Simulation summary

gas-phase reaction Al(C2H5)2(MeCp) → Al(C2H5)(MeCp)(CH2) + CH3 by PBE0-D3(BJ) (remark: not checked against measurements) → ΔH_rxn at 298 K 338.6 kJ/mol, ΔrS at 298 K, 1 bar 170 J/(mol K)
initially clean monoclinic HfO2(-111) with 10.7 O per nm² each replaced by 2 F, 1.31 nm² cell by HSE06//r²SCAN+rVV10 (remark: a rebuilt layer, which a real surface needn't reach) → HOMO level of the slab relative to vacuum -9.74 eV, lowest unoccupied state of the slab, referenced to the vacuum level -4.13 eV
polar Pca2₁ HfO2 containing Gd on 6.25% of cation sites together with compensating O-site vacancies on 1.56% of O sites, stress-free, one quasi-random Hf30Gd2O63 cell, single domain, axis 1 the long one and 3 along the polarization as counted from fluorite by GGA-PBEsol (remark: not checked against measurements) → C11 367 GPa, C22 376 GPa, C33 372 GPa, C23 126 GPa, C13 116 GPa, C12 147 GPa
c-In2O3, manganese-for-indium substitution (MnIn), on the 24d site with 6 O neighbours at a mean 2.19 Å by DD-RSH-CAM (remark: a lower state may be missing; this method missed its lab check on levels) → ZPL position for electron capture by a center of charge +1 2.23 eV, lattice relaxation energy for electron capture by the +1 charge state 1.47 eV, mean phonon energy of the q → q − 1 electron-capture transition with q = +1 63 meV, lower limit on the Huang–Rhys factor for electron capture by a center of charge +1 23.3, classical barrier for nonradiative electron capture in the +1 charge state 0.10 eV
anatase TiO2:Ca (2 Ca replacing Ti, 2 O vacancies, 8-formula-unit cell), lowest arrangement found, stress-free, space group P-1, the ideal anatase cell's axes a ≤ b by LDA (remark: the same calculation in r2SCAN+rVV10 missed its lab check; the anatase cell is probably only metastable; the anatase cell is partly reconstructed) → soft phonon frequency for polarization along a 258 cm⁻¹, soft-mode frequency along the b axis 582 cm⁻¹, soft-mode frequency along the c axis 307 cm⁻¹, soft-mode fraction of the ionic dielectric constant along a 0.10, soft-mode fraction of the ionic dielectric constant along b 0.21, relative contribution of the soft mode to the lattice dielectric constant along c 0.12
protonolysis reaction Al(CH3)3 + HN(CH3)2 → Al(N(CH3)2)(CH3)2 + CH4 in the gas phase by ωB97X-D3(BJ) → length of the first reactant's aluminum–carbon bond undergoing reaction 1.96 Å, Mayer bond order of the first reactant's reacting aluminum–carbon bond 1.05, Al partial charge in the first reactant (Hirshfeld scheme) 0.59 e, H–N bond length (reacting bond, second reactant) 1.01 Å, MBO(H–N) for the reacting bond in the second reactant 0.98
gaseous Hacnac, name: 4-methylamino-3-penten-2-one by PBE0-D3(BJ)//ωB97X-D3(BJ) (remark: not checked against measurements; more diffuse functions might bind the anion more; the ion is at best metastable) → negative-ion vertical detachment energy 0.16 eV
near-interfacial V_O defect with one N atom added, a-Al2O3 on a-InGaZnO4, 1.5 Å into the amorphous InGaZnO4 from interface 1 by HISS (remark: one site in one model; the passivant doesn't stay bonded at the defect; the defect moves or rebonds away from this site; a nearby site is lower; a lower state of another sort isn't counted; its depth differs with its charge; the same calculation in HSE06 missed its lab check) → Fermi level above the amorphous InGaZnO4 VBM at which charge states +4 and +3 have equal formation energy 1.97 eV
O vacancy with 2 added H near the a-SiO2/a-InGaZnO4 interface (model 2), 0.5 Å into the amorphous InGaZnO4 from interface 2 by HSE (remark: one site in one model; the defect moves or rebonds away from this site; a lower structure may be missing; the passivant doesn't stay bonded at the defect; a nearby site is lower; a lower state of another sort isn't counted; includes a wider rearrangement of the stack; an unsure charge correction; not checked against measurements) → binding energy of 2 H relative to free atoms (positive = bound), with the Fermi level at the valence band maximum of amorphous InGaZnO4 9.71 eV, binding energy of 2 H relative to free atoms (positive = bound), with the Fermi level at midgap of amorphous InGaZnO4 7.08 eV
bond-breaking step that turns adsorbed CH2CHCCH into adsorbed CH2CHCC plus hydrogen adatom on Al/Co-terminated CoAl(110) by RPBE//rev-vdW-DF2 (remark: not checked against measurements) → reaction energy at infinite separation of the adsorbed species -0.02 eV
reaction Ti(NH3)CpCl2* → Ti(HCl)(NH2)CpCl* on N/Ti-terminated TiN(100) by r²SCAN+rVV10//rev-vdW-DF2 (remark: this method puts whole depositions too far uphill; close to its periodic image, so may depend on the cell's size) → reaction energy at infinite separation of the adsorbed species 1.31 eV
(111) face of bare copper, ordered monolayer of the phosphonic acid C8H19O3P (R-PO(OH)2 → RPO3* + H2, R = octyl), 3.64 molecules per nm², 1 per cell by r²SCAN+rVV10 on rev-vdW-DF2 geometries (remark: this kind of calculation missed its lab check; such changes were mostly too negative) → ΔWF upon coating -0.75 eV